First-principles data

According to r2SCAN meta-GGA, LiTlCaO3 in P21/m has a convex hull distance ΔE_hull of 79 meV/atom, a cohesive energy (E_coh) of 4.22 eV per atom, a D_calc of 6.48 g cm⁻³ and a formation energy with SOC of -1.832 eV per atom.
According to r2SCAN+U, La2Ni2O5 in C2/c has a V_zz at the La nucleus of 19.4 ×10²¹ V/m², a η_Q(La) of 0.12, a magnitude of C_Q(La) of 96.6 MHz and a position of the highest-frequency peak in the lanthanum NQR spectrum of 20.7 MHz.
According to r2SCAN+rVV10, K2Tb2ZrS6 in #12 (remark: 4f levels left out) has a convex hull distance ΔE_hull of 0.0 meV/atom and a D_calc of 3.84 g cm⁻³.
According to r2SCAN+rVV10, C10H7N5O2 in Cc has a dE_g/dP of -126 meV/GPa, a calculated bandgap volume deformation potential α_V of 1.58 eV, a calculated direct-gap volume deformation potential a_V of 1.66 eV and a bulk modulus of elasticity of 12.6 GPa.
According to r2SCAN meta-GGA, Ca3NiAl3Sn2 in #189 (remark: metallic, and in good metals electrons carry most of the heat) has a ratio of bulk to shear moduli (K/G) of 1.40, a longitudinal sound velocity of 5.37 km/s, a transverse wave speed c_T of 3.25 km/s, an average sound velocity of 3.59 km/s, a θ_D of 380 K and a minimum lattice thermal conductivity κ_min of 0.84 W/m-K.
According to r2SCAN meta-GGA, VMo5Cr4 in #123 has a N(E_F) of 0.48 per eV per atom.
At the r2SCAN+rVV10 level, BiPuCl6 in #148 shows a formation energy from the elements of -1.81 eV per atom.
At the r2SCAN meta-GGA level, CaZn6Al in #123 shows a Drude plasma frequency of 6.88 eV, a root-mean-square Fermi velocity of 9.72 ×10⁵ m/s, a bulk resistivity × electron mean free path of 10.4 ×10⁻¹⁶ Ω m², a lowest Drude plasma frequency of 5.81 eV, a maximum plasma frequency of 7.36 eV and a resistivity scaling figure of merit ρλ for the best axis of 8.95 ×10⁻¹⁶ Ω m².
At the r2SCAN+rVV10 level, C16H12Cl2CoN8 in #2 shows a distance between the nearest carbon and hydrogen atoms of 1.08 angstrom, a distance between the nearest carbon and nitrogen atoms of 1.17 angstrom, a closest C–C contact distance of 1.38 angstrom, a distance between the nearest carbon and chlorine atoms of 1.79 angstrom and a distance between the nearest cobalt and nitrogen atoms of 2.07 angstrom.
According to r2SCAN meta-GGA, HoMn2 in #227 has a net magnetic moment excluding 4f moments of 0.00 μB per formula unit.
According to r2SCAN meta-GGA, W2Mo in #12 has a W 5d partial density of states at the Fermi level per eV per W atom of 0.33 and a Mo 4d partial density of states at the Fermi level per eV per Mo atom of 0.40.
According to r2SCAN meta-GGA, TiTaPdPt in #99 (remark: metallic, and in good metals electrons carry most of the heat) has a ratio of bulk to shear moduli (K/G) of 2.72, a longitudinal sound velocity of 4.69 km/s, a transverse wave speed c_T of 2.33 km/s, an average sound velocity of 2.62 km/s, a θ_D of 309 K and a minimum lattice thermal conductivity κ_min of 0.82 W/m-K.
At the r2SCAN meta-GGA level, Mg2Zr4Ti in Cmmm shows a formation energy from the elements of 0.08 eV per atom.
At the r2SCAN+U level, NiOsF6 in R-3 shows a calculated minimum direct energy gap of 0.71 eV and a bandgap calculated with spin–orbit coupling (SOC) of 0.70 eV.
According to r2SCAN meta-GGA, Y4MnOS6 in #186 has a magnitude of C_Q(O) of 0.434 MHz and a position of the highest-frequency peak in the oxygen NQR spectrum of 0.130 MHz.
According to r2SCAN+rVV10, SrZnAsI in R-3m has a V_zz at the I nucleus of 7.75 ×10²¹ V/m², a η_Q(I) of 0.00, a magnitude of C_Q(I) of 129 MHz and a position of the highest-frequency peak in the iodine NQR spectrum of 38.7 MHz.